indium oxide (In2O3) in R-3, (11-20) surface plane, 11.1-Å-thick slab by DFT (LDA) (remark: doubtful: it includes the strain energy of another functional's geometry) → surface energy σ 1.44 J/m2
epsilon-indium monoselenide, Pb_Se center (site 1 of 2), dopant: Pb, 6.25% by r2SCAN+rVV10 → calculated highest occupied to lowest unoccupied eigenvalue gap 0.000 eV
Ru2PtNiAl4 in P4/mmm, Li substituting for Ni, 1 in 4 by DFT-PBEsol → energy of substitution 0.94 eV
Al3 Pt2 in P-3m1, Ga_Al center (6-fold site), 1-in-27 replacement by hybrid DFT (HSE06) → density of states N(E) averaged over approximately EF ± 0.4 eV 0.158 states/eV per atom
In1 N1 Sc1 Ti1 Zn1 in Pmmm by DFT (LDA) → calculated band gap 0.00 eV
Ag1 Cu2 in I4/mmm, (110) surface plane, 9.6-Å-thick slab by WC (remark: doubtful: it includes the strain energy of another functional's geometry) → surface energy σ 1.41 J/m2
Ca1 Cu2 Zn2 in I4/mmm, neutral V_Zn center, 25 atoms/cell by DFT (LDA) → density of states N(E) averaged over approximately EF ± 0.4 eV 0.450 states/eV per atom
Cr8 Ta3 W1 in P3m1, vanadium-on-Cr substitution (site 2 of 4), 1-in-24 replacement by DFT-PBEsol → density of states N(E) averaged over approximately EF ± 0.4 eV 1.111 states/eV per atom
Ca2 In1 Ir2 Sn3 in Cm, (010) surface plane, 4.3-Å-thick slab by HSE12s → density of states N(E) averaged over approximately EF ± 0.2 eV 0.456 states/eV per atom
RbSrSb in P4/nmm, Si substituting for Sb, 1 in 8 by hybrid DFT (HSE06) → unit-cell parameter a 5.685 angstrom, lattice constant c 8.495 angstrom, ⟨dNN⟩ (dopant site, 5-fold coordination) 3.267 angstrom, relative variation of the volume per atom -0.651 %
K2CuNiF6 in I4/mmm, Ba substituting for K, 1 in 6 by vdW-DF → net spin magnetic moment per cell 4 μ_B, largest single-site spin moment (m_max) 1.509 μ_B
Cu1 In1 Mg1 Te3 in Cm, Ga_In center, 1-in-6 replacement by hybrid DFT (HSE06) (remark: doubtful: it includes the strain energy of another functional's geometry) → energy of substitution 0.10 eV
Cd4 Mn1 S4 Se1 in I-4 by DFT-PBEsol → lowest zone-centre optic mode frequency (negative when imaginary) 51.92 cm^-1
ordered Zr0.5Ti0.5N in P4mm, Mo_Zr center (site 4 of 4), dopant: Mo, 25% by DFT-PBEsol → density of states N(E) averaged over approximately EF ± 0.4 eV 0.477 states/eV per atom
Bi1 Ge1 Te3 in P-1, Ga_Ge center, 1-in-6 replacement by DFT-PBEsol → unit-cell parameter a 4.225 angstrom, unit cell dimension b 6.105 angstrom, lattice constant c 11.94 angstrom, relative variation of the volume per atom 0.734 %
Co6 Fe4 Ge1 Mn1 in Imm2 by DFT-PBEsol → magnetic moment per atom 1.94 μB per atom
La1 Pt3 Sn1 in P4mm, neutral V_Pt center (10-fold site), 30 atoms/cell by DFT-PBEsol → density of states N(E) averaged over approximately EF ± 0.4 eV 0.435 states/eV per atom
ordered AlP0.5As0.5 in C222, Si_As center (site 1 of 2), 1-in-12 replacement by DFT (r2SCAN) → energy of substitution 2.70 eV
Nb1 Pd6 Sc1 in P4/mmm by DFT-PBEsol → density of states N(E) averaged over approximately EF ± 0.4 eV 0.456 states/eV per atom
Al7 Cu1 Y2 in P4mm, neutral Al_Y center (next to 16 Al), supercell size: 30 atoms, reference: pure elements by optPBE-vdW (remark: doubtful: it includes the strain energy of another functional's geometry) → ΔEf 2.72 eV
zinc selenite (ZnSeO3) in Pnma, Cd_Zn center, 1-in-8 replacement by DD-RSH-CAM → calculated maximum bandgap in the neighbourhood of the Fermi energy 6.292 eV, calculated highest occupied to lowest unoccupied eigenvalue gap 6.292 eV
VW3B8 in P6/mmm by r2SCAN-L → density of states N(E) averaged over approximately EF ± 0.4 eV 0.493 states/eV per atom
Br5 Fr2 Na3 in C2/m, (100) surface plane, 13.2-Å-thick slab by DFT-PBEsol → surface energy σ 0.21 J/m2
RbKNaReO4 in I-4 by hybrid DFT (HSE06) → calculated band gap 3.10 eV
Ir2 Pt1 Sc4 in R-3m, (10-11) surface plane, 7.7-Å-thick slab by DFT-PBEsol → calculated band gap 0.00 eV
ordered Cs2CaCl2I0.5Br1.5 in Amm2 by DFT (r2SCAN) (remark: doubtful) → mh* (harmonic average over directions) 1.859 mₑ
PtCu3 in Pm-3m, Ga substituting for Pt, 1 in 8 by DFT (r2SCAN) → energy of substitution -0.11 eV
Li1 Mg1 Pd1 Sn1 in F-43m, (110) surface plane, 6.8-Å-thick slab by DFT (LDA) → density of states N(E) averaged over approximately EF ± 0.2 eV 0.407 states/eV per atom
spinel GeCu2O4 in I41/amd, Se substituting for Cu, 1 in 8 by DFT-PBEsol (remark: not the ground state; doubtful: it relaxed to a cell whose proportions differ from the given one's by over 8%) → density of states N(E) averaged over approximately EF ± 0.4 eV 0.330 states/eV per atom, spin polarisation in the vicinity of the Fermi level -14.01 %, net spin magnetic moment per cell 5.725 μ_B, largest single-site spin moment (m_max) 0.574 μ_B
BaCuAs in I41md, (100) surface, 8.8 Å film by rev-vdW-DF2 → WF 2.98 eV
Ba4 O15 Sr1 Ta4 in P-3m1 by DFT-PBEsol → mh* (harmonic average over directions) 1.462 mₑ
Hf1 Ru3 Sc2 in P4/mmm, (101) surface plane, 12.1-Å-thick slab by HSE12 → calculated band gap 0.00 eV